DFT results

monoclinic FeRhSe4 in P2_1/c by r²SCAN -> g(EF) 0.25 per eV per atom
Ni12SiSb3 in P4/mmm by r²SCAN -> g(EF) 0.77 per eV per atom
Hf3Ru3GeAs2 in P-62m by r²SCAN -> g(EF) 0.45 per eV per atom
Co2HfGe in Fm-3m by r²SCAN -> g(EF) 0.17 per eV per atom
tetragonal TaNb5Ru2 in I4/mmm by r²SCAN -> g(EF) 0.46 per eV per atom
monoclinic La2FeAl in Cm by r²SCAN -> g(EF) 0.47 per eV per atom
cubic Li2CdSb in Fm-3m by r²SCAN -> g(EF) 0.24 per eV per atom
orthorhombic Ag8Ga2Sn in Imm2 by r²SCAN -> g(EF) 0.27 per eV per atom
cubic YRh7 in Fm-3m by r²SCAN -> g(EF) 0.87 per eV per atom
trigonal Np2AsON in P3m1 by r²SCAN -> g(EF) 0.17 per eV per atom
tetragonal Ti5Ru4Au in P4/mmm by r²SCAN -> g(EF) 0.46 per eV per atom
CaPd in Cmcm by r²SCAN -> g(EF) 0.30 per eV per atom
orthorhombic HfZrSn4 in Amm2 by r²SCAN -> g(EF) 0.29 per eV per atom
monoclinic CuV2(PO4)3 in C2 by r²SCAN+U -> g(EF) 0.23 per eV per atom
orthorhombic CaPdGa in Pnma by r²SCAN -> g(EF) 0.57 per eV per atom
orthorhombic BaCa2Ir in Cmcm by r²SCAN+rVV10 -> g(EF) 0.59 per eV per atom